First-principles data

Q: What does PBEsol give for Al5Ga3As8 (Pmm2)?
A: The formation energy per atom is -0.39 eV per atom.

Task: estimate the PBEsol+D3 result for K<sub>4</sub>Ca<sub>4</sub>AsP<sub>3</sub> (#2) (remark: doubtful: it includes the strain energy of another functional's geometry).
Answer: formation energy per atom -0.92 eV per atom

Task: estimate the PBEsol result for Pt<sub>8</sub>Zr (#139).
Answer: formation energy per atom -0.51 eV per atom

Q: What does MACE-MPA-0 (machine-learned potential) give for Sc<sub>3</sub>Ir<sub>2</sub>Cd<sub>3</sub> (#189)?
A: The formation energy per atom is -0.58 eV per atom.